r2SCAN gives Fe₂Co₄NiPtB₄ (Amm2) a mean distance from Pt to its 15 nearest neighbours of 2.568 Å.